Calculated properties

PdPt<sub>2</sub>Cu<sub>9</sub> in P4/mmm by r2SCAN meta-GGA → real permittivity ε′ at 633 nm -11, imaginary part of the dielectric constant at a wavelength of 633 nm 18
Na<sub>3</sub>Cr<sub>2</sub>TiTe<sub>6</sub> in C2/m by r2SCAN+rVV10 → V/N 26.3 Å3/atom
Ca<sub>2</sub>Ir<sub>3</sub>ZnAl<sub>4</sub> in P-4m2 by r2SCAN meta-GGA → per-atom electron population of the occupied Ir(5d) states 8.4, normalized first moment of the occupied Ir 5d projected density of states about E<sub>F</sub> -2.70 eV, per-atom electron population of the occupied Zn(3d) states 9.9, normalized first moment of the occupied Zn 3d projected density of states about E<sub>F</sub> -7.80 eV, per-atom electron population of the occupied Al(3p) states 2.3, normalized first moment of the occupied Al 3p projected density of states about E<sub>F</sub> -3.38 eV
melilite-type Ba<sub>2</sub>CoSi<sub>2</sub>O<sub>7</sub> by r2SCAN+U shifted to the HSE06 gap → optical absorption edge at 1 μm⁻¹ (direct transitions only) 4.80 eV, computed blueshift of the absorption onset from the bandgap 0.09 eV, optical absorption edge at 10 μm⁻¹ (direct transitions only) 6.50 eV, linear absorption coefficient (direct transitions, 589 nm) 0.00 per μm, η<sub>max</sub> of an ideal 0.5 μm thick solar cell (direct transitions only) 0.0 %
MnVCl6 in P1 by r2SCAN+U+rVV10 → V quadrupolar coupling magnitude 9.85 MHz, highest V NQR frequency 2.11 MHz
Sr<sub>2</sub>RhCu<sub>3</sub>Ga<sub>4</sub> in P-4m2 by r2SCAN meta-GGA → shear modulus of elasticity 29.4 GPa, elastic modulus (E) 77.9 GPa, ν 0.33, mass density 6.62 g/cm³, K 74.1 GPa, universal elastic anisotropy index 0.92
Ca<sub>2</sub>Y<sub>3</sub>NpN<sub>6</sub> in C2/m by r2SCAN meta-GGA → heat of formation -1.70 eV/atom
AgHgVO4 in C2 by HSE06 hybrid DFT → computed energy gap 2.79 eV
Zn<sub>3</sub>B<sub>7</sub>O<sub>13</sub>F in R3c by r2SCAN meta-GGA → energy above the ground-state hull 0.0 meV per atom, cohesion energy 5.98 eV/atom, mass density 3.79 g/cm³
Ba<sub>2</sub>YV<sub>2</sub>F<sub>11</sub> in P3<sub>2</sub> by r2SCAN+U → per-atom electron population of the occupied F(2p) states 5.6, mean energy of the filled fluorine 2p states measured from the valence band edge -6.04 eV
Mn<sub>2</sub>CoSi in I4/mmm by r2SCAN meta-GGA → magnetic moment 0.75 μB per atom
ScHfS3 in P-6c2 by r2SCAN meta-GGA → mean atoms-in-molecules (AIM) charge on Sc 1.75 e, mean atoms-in-molecules (AIM) charge on Hf 2.04 e, mean atoms-in-molecules (AIM) charge on S -1.26 e